DFT results

| Crystal | Space group | Theory | Volume per atom [A^3/atom] |
|---|---|---|---|
| Ba₃MoN₂O₃ | Fmm2 | r2SCAN+rVV10 | 18.1 |
| Cd₂LaSe₄Tl | P3̄m1 | r2SCAN+rVV10 | 30.2 |